Within PET-MAD, harmonic, on a structure that the potential relaxed and DFT didn't, ThBN (Cmcm) (element: B) is found to have a single-axis rms vibrational amplitude of boron at 298 K with a machine learning interatomic potential of 0.068 Å.